{"compound": "Pd3Zn/Ru(0001) system at a strain of +1% and a temperature of 285 °C", "method": "RPBE harmonic vibrations", "νM–CO (atop) [cm⁻¹]": 400, "C–O stretching mode of atop-bound CO [cm⁻¹]": 2047}
{"compound": "cesium azide", "space_group": "C2/m", "method": "r²SCAN+rVV10", "net magnetization [μB/atom]": 0.00}
{"compound": "Ga-doped Ge (10^20.47 cm⁻³) grown at 900 °C", "method": "VASP (PBEsol with hybrid band edges)", "remark": "in holes, at the solubility limit", "log10 doping limit (cm⁻³)": 20.67}
{"compound": "Ca3Sn4Se7", "space_group": "I4/mmm", "method": "r²SCAN+rVV10", "crystal density [g cm⁻³]": 5.14, "cohesive energy [eV atom⁻¹]": 4.06}
{"compound": "Ag(100)|MgO|NiO at −1.5% strain", "method": "VASP (PBE+U)", "work function W [eV]": 3.70, "E_ord [meV]": 50.5, "W_sep [J/m2]": 0.321}
{"compound": "Pd deposited on −2%-strained Pd(100) at 530 K and 0.5 ML/s", "method": "VASP (PBE)", "terrace diffusion barrier [eV]": 0.698, "log10 of the island density in cm⁻²": 12.04, "uncoated seed fraction at a nominal thickness of 1 ML [%]": 16.0, "fraction of atoms incorporated into the seed layer by exchange [%]": 0.0}
{"compound": "Br–Si(O)(O)–O–Si–NH2 dimers at +0.5% strain", "method": "DFT (PBE)", "energy cost of strain and steric crowding [eV per dimer]": 0.61}
{"compound": "TlAl3P2Se2", "space_group": "I-4m2", "system": "(001) surface", "method": "HSE06, with the vacuum from r²SCAN+rVV10", "ionisation potential at the HSE06 level [eV]": 4.30, "HSE06 electron affinity of the most stable surface [eV]": 2.11}